Task: estimate the DFT-PBE result for orthorhombic Y-Au compound YAu (No. 63).
Answer: modulus of rigidity 17.6 GPa and Young's modulus (Y) 49 GPa

Q: What does DFT-HSE06 give for KLi2Bi (Fm-3m)?
A: The theoretical bandgap is 1.28 eV.

Task: estimate the r2SCAN+rVV10 result for monoclinic europium bismuth oxide EuBi2O4 (No. 12).
Answer: formation enthalpy -1.91 eV/atom

Task: estimate the DFT-r2SCAN result for YRh3Ga2 (Imma).
Answer: mean atomic volume 16.8 Å^3/atom